DFT results

[DFT-PBEsol] perovskite BaZrO3 with 2 In for Zr and 1 O vacancy in 8 formula units, lowest arrangement found, stress-free, space group Pmm2, pseudocubic axes a ≤ b ≤ c, single domain at 0 K and fixed strain (remark: not checked against measurements; the cell is polar, so this may be a frozen ferroelectric's response): permittivity between fields of ±1 MV/cm (along b) = 46.8, polarization induced by 1 MV/cm (along b) = 4.06 μC/cm², energy density stored at 1 MV/cm (along b) = 2.01 J/cm³
[DFT (LDA)] perovskite-type BaZrO3 in which magnesium replaces 1 of the barium atoms in 8 formula units, stress-free, space group Amm2, pseudocubic axes a ≤ b ≤ c, single domain at 0 K and fixed strain (remark: not checked against measurements; the cell is polar, so this may be a frozen ferroelectric's response): permittivity between fields of ±1 MV/cm (along a) = 34.6, polarization induced by 1 MV/cm (along a) = 2.98 μC/cm², energy density stored at 1 MV/cm (along a) = 1.49 J/cm³
[r2SCAN+rVV10 with PBEsol's Born charges and ε∞] a (111) superlattice of rock-salt SrO and BaO, 2 and 2 cation planes in turn, stress-free, space group R-3m, pseudocubic axes a ≤ b ≤ c, single domain at 0 K and fixed strain (remark: not checked against measurements): permittivity between fields of ±1 MV/cm (normal to the layers) = 27.5, polarization induced by 1 MV/cm (normal to the layers) = 2.34 μC/cm², energy density stored at 1 MV/cm (normal to the layers) = 1.16 J/cm³
[DFT (LDA)] rutile TiO2 codoped with 1 In_Ti and 1 F_O per 16 f.u., most stable arrangement identified, unstressed, Cm (No. 8), ideal rutile frame with a ≤ b, mechanically clamped monodomain at 0 K (remark: the same calculation in r2SCAN+rVV10 missed its lab check; functionals disagree on how polar it is; the cell is polar, so this may be a frozen ferroelectric's response; undoped rutile TiO2 comes out much too soft): permittivity between fields of ±1 MV/cm (along c) = 260, polarization induced by 1 MV/cm (along c, in the stiffer sense) = 21.17 μC/cm², energy density stored at 1 MV/cm (along c, in the stiffer sense) = 8.62 J/cm³, polarization induced by 1 MV/cm (along c, in the softer sense) = 24.67 μC/cm², energy density stored at 1 MV/cm (along c, in the softer sense) = 9.48 J/cm³